{"compound": "chlorine substituting for oxygen in amorphous indium zinc oxide with In:Zn = 2:1", "system": "site-averaged value", "method": "HISS", "remark": "a learned potential made the glass; not checked against measurements; the sites that gave a value needn't be typical", "reaction energy of filling the O vacancy (negative if favourable) (from ½Cl2, charge 0 when empty and +1 when filled, Fermi level at the conduction band minimum) [eV]": -2.04}
{"compound": "unsupported 5-cation-layer HfO2 (101) slab cleaved from the tetragonal P42/nmc phase", "system": "indices for (a, b, c) = (3.6, 3.6, 5.2) Å, 4 H2O(ads) per 45 Å² on each side", "method": "one-shot HSE06 on r2SCAN+rVV10 orbitals and geometries", "remark": "not checked against measurements; it may have no barrier to the lower form; some molecules are loosely bound and turn easily; sensitive to the arrangement of H; only metastable; the k-mesh can miss a band edge", "ionisation energy (face with the higher vacuum level) [eV]": 6.66, "ionisation energy (face with the lower vacuum level) [eV]": 6.42, "electron affinity (face with the higher vacuum level) [eV]": 0.69, "electron affinity (face with the lower vacuum level) [eV]": 0.45, "computed band gap (counting any surface states) [eV]": 5.97}
{"compound": "the reaction Rh(CH2CHCH)(CO)2* → Rh(CO)2* + CH2CHCH* on Rh(111) precovered with 9.9 O per nm²", "system": "1.01 nm² cell", "method": "rev-vdW-DF2", "remark": "this method missed its lab check on clean surfaces' barriers; the layer rearranges into a higher form than its reference, and a lower one may exist; the search may have missed a lower arrangement of the layer", "activation barrier from the adsorbed reactant [eV]": 1.48, "reverse activation barrier from the separately adsorbed products [eV]": 1.56}
{"compound": "diamond cubic Si", "space_group": "Fd-3m", "system": "Pt on Si's site next to interstitial Na, net spin 1 μB at charge 0 and 0 μB at charge -1", "method": "HISS", "remark": "the spin is unsure; such values missed their lab check", "relaxation energy (charge 0, from the geometry of charge -1) [eV]": 0.16, "Huang Rhys factor (charge 0, from the geometry of charge -1)": 8.1, "effective phonon energy (charge 0, along the 0/-1 configuration coordinate) [meV]": 20, "relaxation energy (charge -1, from the geometry of charge 0) [eV]": 0.15, "Huang Rhys factor (charge -1, from the geometry of charge 0)": 7.6, "effective phonon energy (charge -1, along the 0/-1 configuration coordinate) [meV]": 19}
{"compound": "dissociative electron attachment to gas-phase AlBr3(CO) giving AlBr2(CO)⁻ (a weakly bound complex of fragments) + Br", "method": "PBE0-D3(BJ)//ωB97X-D3(BJ)", "remark": "not checked against measurements", "thermochemical threshold energy at 0 K [eV]": 2.14}
{"compound": "a free-standing (001) film of 8 cation layers cut from polar orthorhombic (Pca21) Hf0.5Zr0.5O2", "system": "polar axis c, Hf and Zr in alternate planes, 1×2 cell, with 1 × (O²⁻ added on the positive face and O²⁻ taken off on the negative face) per 53 Å² cell", "method": "r2SCAN+rVV10", "remark": "not checked against measurements", "polar displacement in the film's middle as a share of the bulk's (along the bulk's direction) [%]": 110, "polar displacement of the cations relative to the anions in the film's middle (in-plane magnitude) [Å]": 0.008, "polar displacement of the cations relative to the anions in the film's middle (toward the positive face) [Å]": 0.317}
{"compound": "CuCl2 (001)", "system": "reaction Cu* + DME(g) → Cu(DME)* (DME = 1,2-dimethoxyethane) at a top Cu atom (originally bonded to 4 Cl), 1.67 nm² surface cell", "method": "RPBE//r2SCAN+rVV10", "remark": "not checked against measurements; a lower magnetic state may exist; a state may be metastable; its electronic state is in doubt", "reaction energy of the ligand's uptake [eV]": 0.96}
{"compound": "NiSi (nickel monosilicide)", "space_group": "Pnma", "system": "Ti on the Si site", "method": "DFT-r2SCAN", "remark": "not checked against measurements", "formation energy relative to that of Ti's most stable site (extreme Ni-rich limit, where a native defect costs no energy) [eV]": 0.00, "formation energy relative to that of Ti's most stable site (extreme Si-rich limit, where a native defect costs no energy) [eV]": 2.11, "formation energy relative to that of Ti's most stable site (chemical potentials midway between their two extremes) [eV]": 0.01}